DFT results

monoclinic Sr3Cd2P4 (C2/m, monoclinic), (010) slab, 8.6-Å-thick slab / HSE06 / electron affinity χ: 2.62 eV